When a Ge dopant on a Te site in zinc-blende ZnTe (in the q = -2 charge state) is calculated with GGA-PBEsol, the direction-independent on-site spring constant k of germanium is 10.9 eV/Å².